DFT results

Compound  Case  Functional  Remark  Result
substrate-free Hf<sub>0.5</sub>Zr<sub>0.5</sub>O<sub>2</sub> film with a thickness of 6 cation layers, cut parallel to the (011) plane of the polar Pca21 crystal  polarization along c, alternating Hf and Zr planes, 1 F⁻ adsorbed on the positive surface and as many O replaced by F on the negative surface per 37 Å² cell  r2SCAN+rVV10  not checked against measurements  layer-resolved ECoN, cation layer 1 from the positive (P+) polar surface 5.5; layer-resolved ECoN, cation layer 2 from the positive (P+) polar surface 6.5; layer-resolved ECoN, cation layer 3 from the positive (P+) polar surface 6.8; layer-resolved ECoN, cation layer 4 from the positive (P+) polar surface 6.6; layer-resolved ECoN, cation layer 5 from the positive (P+) polar surface 6.8; layer-resolved ECoN, cation layer 6 from the positive (P+) polar surface 5.2
substrate-free ZrO<sub>2</sub> film 2 cation layers thick, cut parallel to the (001) plane of the tetragonal P42/nmc crystal  hkl relative to a 3.6 Å × 3.6 Å × 5.2 Å cell, unpassivated  r2SCAN+rVV10  not checked against measurements  effective co-ordination number of cation layer 1, counting inwards from each face and averaging the two 4.3
a free-standing (100) film of 6 cation layers cut from monoclinic (P21/c) HfO2  with 3 H2O taken up on each face per 27 Å² cell  r2SCAN+rVV10  not checked against measurements; some molecules are loosely bound and turn easily; sensitive to the arrangement of H  ECoN in cation layer 1 (numbered from the side with the higher vacuum level) 6.8; ECoN in cation layer 2 (numbered from the side with the higher vacuum level) 6.8; ECoN in cation layer 3 (numbered from the side with the higher vacuum level) 6.8; ECoN in cation layer 4 (numbered from the side with the higher vacuum level) 6.8; ECoN in cation layer 5 (numbered from the side with the higher vacuum level) 6.8; ECoN in cation layer 6 (numbered from the side with the higher vacuum level) 6.8
a free-standing (001) film of 6 cation layers cut from brookite (Pbca) TiO2  indexed on a 9.2 × 5.4 × 5.1 Å cell, with 2 × (O replaced by NH) on each face per 50 Å² cell  r2SCAN+rVV10  not checked against measurements  effective co-ordination number of cation layer 1, counting inwards from each face and averaging the two 4.6; effective co-ordination number of cation layer 2, counting inwards from each face and averaging the two 5.4; effective co-ordination number of cation layer 3, counting inwards from each face and averaging the two 5.7
a free-standing (0001) film of 8 cation layers cut from α (corundum, R-3c) Al2O3  indexed on a 4.8 × 4.8 × 13.0 Å cell, with 1 × (O replaced by 2 Cl) on each face per 20 Å² cell  r2SCAN+rVV10  not checked against measurements  effective co-ordination number of cation layer 1, counting inwards from each face and averaging the two 4.9; effective co-ordination number of cation layer 2, counting inwards from each face and averaging the two 5.6; effective co-ordination number of cation layer 3, counting inwards from each face and averaging the two 5.8; effective co-ordination number of cation layer 4, counting inwards from each face and averaging the two 5.8